First-principles data

| Formula | Space group | Case | Functional | Result |
|---|---|---|---|---|
| Sc3Ru2Cu | P4/mmm | - | PET-MAD-S 1.6 (machine-learned potential) | formation energy -0.56 eV/atom |
| MgAu2Al | Fm-3m | - | N12 | density of states within about 0.2 eV of the Fermi level 0.264 states/eV per atom; mean Fermi velocity 12.83 10⁵ m/s |
| hexagonal CrSi2 | - | (0001)-plane biaxial strain: -2% | HSE06 hybrid DFT | lowest optical phonon at the zone centre (negative if imaginary) 225.2 cm⁻¹ |
| Ga5P3AsSb | R3m | - | GFN1-xTB (tight binding) | elastic constant C44 25.70 GPa; Poisson's ratio (Hill average) 0.310; Vickers hardness (empirical estimate) 4.161 GPa; longitudinal speed of sound in a polycrystal 4.758 km/s; transverse speed of sound in a polycrystal 2.498 km/s; elastic Debye temperature 288.4 K |